Calculations on Sm₅Ir₂O₁₂ (#88) with hybrid DFT (HSE06) (remark: 4f levels left out) yield a computed least direct gap of 1.08 eV.
Calculations on KNdO₂ (#194) with r²SCAN+rVV10 yield a volume of 18 Å³ per atom.
With DFT (r2SCAN), we obtain for Mg₃Ta₂N₅ (#12) a volume of 10 Å³ per atom.
Calculations on the (11-20) surface of Mo2AlSi3 (P3112) with DFT (r2SCAN) yield a work function of 4.4 eV.
With r²SCAN, Reuss's bound at 300 K, we obtain for MnNiAl₂ (#123) a Reuss bulk modulus at 300 K by r2SCAN of 111.3 GPa.
Calculations on BeIn₆Te₄ (#186) with DFT (r2SCAN) yield a volume of 34 Å³ per atom.
Calculations on MoO(SO₄) (#85) (temperature: 300) with hybrid DFT (HSE06) yield a lattice thermal conductivity in its best direction at 300 K by the Boltzmann equation in HSE06 of 6.94 W/(m K), a mean lattice thermal conductivity with one isotope of each element at 300 K by the Boltzmann equation in HSE06 of 5.78 W/(m K), a share of the heat-carrying phonons' scattering that is by four-phonon collisions at 300 K by the Boltzmann equation in HSE06 of 11.2 %, a free path beyond which half of the heat is carried at 300 K by the Boltzmann equation in HSE06 of 26.1 nm, a lattice thermal conductivity along a at 300 K by the Boltzmann equation in HSE06 of 6.94 W/(m K) and a lattice thermal conductivity along b at 300 K by the Boltzmann equation in HSE06 of 6.94 W/(m K).
With hybrid DFT (HSE06), we obtain for K₄Tl₄Al₆Si₆O₂₄ClF (#195) (temperature: 300) a lattice thermal conductivity in its best direction at 300 K by the Boltzmann equation in HSE06 of 1.38 W/(m K), a mean lattice thermal conductivity with one isotope of each element at 300 K by the Boltzmann equation in HSE06 of 1.38 W/(m K), a share of the heat-carrying phonons' scattering that is by four-phonon collisions at 300 K by the Boltzmann equation in HSE06 of 9.9 %, a free path beyond which half of the heat is carried at 300 K by the Boltzmann equation in HSE06 of 5.9 nm, a lattice thermal conductivity along a at 300 K by the Boltzmann equation in HSE06 of 1.38 W/(m K) and a lattice thermal conductivity along b at 300 K by the Boltzmann equation in HSE06 of 1.38 W/(m K).